GaF3(01-12) at its fivefold site, ligand transfer F* + Ga(CH3)3 → CH3* + GaF(CH3)2, which hands CH3 to a top Ga atom (originally bonded to 5 F), 2.01 nm² cell; rev-vdW-DF2//r²SCAN+rVV10 (remark: not checked against measurements); energy of the most strongly bound state found (relative to the separated reactants): -2.35 eV; reaction energy (from the most strongly bound state found to the separated products): 2.40 eV